Computed values

| compound | symmetry | system | theory | remark | substitution energy [eV] |
|---|---|---|---|---|---|
| YInSe3 | R3m | sulfur on the selenium site (S(Se)) (next to 1 In), site fraction 1/21 | DFT (LDA) | doubtful: it includes the strain energy of another functional's geometry | -0.48 |
| K2H6PbO6 | R-3 | phosphorus on the oxygen site (P(O)), site fraction 1/24 | DFT-r2SCAN | - | 5.05 |
| UNi4Zn | F-43m | gallium on the zinc site (Ga(Zn)), site fraction 1/4 | LDA+SOC | doubtful: it includes the strain energy of another functional's geometry | -0.24 |
| Mg2SiO4 | Fd-3m | Co substituting for Si, 1 in 8 | DFT-r2SCAN | - | 6.59 |
| disilicon dinitride oxide | Cmc21 | vanadium on the silicon site, site fraction 1/16 | DFT-r2SCAN | - | 1.79 |
| Ba11Sr3 | C2/m | lanthanum on the strontium site (La(Sr)) (12-fold site), site fraction 1/6 | DFT-r2SCAN | - | 0.56 |
| Cu3AsS4 | Pmn21 | iridium on the arsenic site (Ir(As)), site fraction 1/4 | DFT-r2SCAN | - | 0.13 |
| Ca2Ta2O7 | C2/m | Hf substituting for Ta, 1 in 6 | DFT-PBEsol | - | 1.84 |
| TiSn4S2Se8 | P3m1 | P substituting for S (site 2 of 2), 1 in 6 | PET-MAD-S 1.6+D3(BJ) (machine-learned potential) | - | 2.16 |
| Mo2SSeTe2 | - | bismuth on the selenium site (Bi(Se)) in a sheet, site fraction 1/6 | N12 | doubtful: it includes the strain energy of another functional's geometry | 2.01 |
| delafossite LaCuO2 | R-3m | Pd substituting for Cu, 1 in 8 | DFT-HSE06 | doubtful: it includes the strain energy of another functional's geometry | 1.39 |
| orthorhombic germanium(II) selenide | - | carbon on the selenium site (C(Se)), site fraction 1/16 | LAK | doubtful: it includes the strain energy of another functional's geometry | 3.58 |
| Ca2Zn4InGa3 | P-4m2 | tin on the indium site (Sn(In)), site fraction 1/4 | optB88-vdW | doubtful: it includes the strain energy of another functional's geometry | 0.24 |
| Ta2WMo2Si3 | C2/c | Hf substituting for Ta, 1 in 8 | optB88-vdW | doubtful: it includes the strain energy of another functional's geometry | -0.30 |
| Ti2Ir2Co2ZnIn | P-4m2 | tin on the indium site (Sn(In)), site fraction 1/4 | PET-OMat-S (machine-learned potential) | - | -0.32 |
| V3Co | Pm-3n | Hf substituting for V, 1 in 24 | SevenNet-0 (machine-learned potential) | - | 0.98 |
| HfWSi | Pnma | Ni substituting for Si, 1 in 8 | PET-OMat-S (machine-learned potential) | - | 1.52 |
| 2H delafossite copper aluminum dioxide | - | phosphorus on the copper site (P(Cu)), site fraction 1/8 | PET-OMat-S (machine-learned potential) | - | 1.08 |
| barium indium oxide | C2/m | gallium on the indium site (Ga(In)), site fraction 1/8 | PET-OMat-S (machine-learned potential) | - | -0.69 |
| MoSi2-type Cr2Al | - | indium on the aluminum site (In(Al)), site fraction 1/9 | DFT-PBEsol | - | 1.43 |
| Sc4Ni2ZnGa | R-3m | lithium on the nickel site (Li(Ni)), site fraction 1/8 | PET-OMat-S (machine-learned potential) | - | 0.84 |
| Ba4As2ClI | P2/m | bromine on the chlorine site (Br(Cl)), site fraction 1/4 | DFT-HSE06 | - | 0.19 |
| ordered Mg0.5Zn0.5O | C222 | aluminum on the zinc site (Al(Zn)) (site 2 of 2), site fraction 1/12 | optB86b-vdW | doubtful: it includes the strain energy of another functional's geometry | -2.71 |
| MgBiO3 | R3 | calcium on the magnesium site (Ca(Mg)) (site 1 of 2), site fraction 1/8 | r2SCAN+D3(BJ)-ATM | - | -1.15 |
| magnesium dicarbide | P42/mnm | tantalum on the magnesium site (Ta(Mg)), site fraction 1/16 | DFT (LDA) | doubtful: it includes the strain energy of another functional's geometry | 1.17 |
| Sn4S3Se3Te2 | Pm | As substituting for S (site 3 of 3), 1 in 6 | DFT (LDA) | doubtful: it includes the strain energy of another functional's geometry | 1.11 |
| Ta2AgCuAl2 | Pm | scandium on the tantalum site (Sc(Ta)) (next to 2 Ag, 7 Al, 3 Cu and 4 Ta), site fraction 1/12 | DFT-PBEsol | - | -0.13 |
| Ga4Al4AsSb7 | Cm | tin on the aluminum site (Sn(Al)) (site 4 of 4), site fraction 1/12 | DFT-r2SCAN | doubtful | 1.19 |
| YSi3 | I4/mmm | bismuth on the yttrium site (Bi(Y)) (12-fold site), site fraction 1/8 | DFT-r2SCAN | doubtful | 4.78 |
| AgTaS3 | Cmcm | gold on the silver site (Au(Ag)), site fraction 1/6 | r2SCAN-L | doubtful: it includes the strain energy of another functional's geometry | 0.31 |
| cubic strontium ferrate(IV) | - | zinc on the iron site (Zn(Fe)), site fraction 1/8 | DFT (LDA) | doubtful: it includes the strain energy of another functional's geometry | 1.08 |
| Ba2SrSn2Sb4 | C2/m | Si substituting for Sb (7-fold site), 1 in 16 | DFT-HSE06 | - | 0.79 |